Computed values

Crystal & Theory & Te-C bond distance to the departing ligand in the reactant complex [Å] & Total WMBO to the leaving ligand & Relaxed bond force constant k_relaxed for the bond that dissociates [N/m] & Bader charge of the leaving ligand in the reactant [e] & Electronic dissociation energy with fragments kept at their geometries in the reactant [kJ mol⁻¹] \\
\hline
gas-phase reaction Te(nPr)Cl → TeCl + nPr & PBE0-D3(BJ) & 2.143 & 0.97 & 200 & -0.14 & 277 \\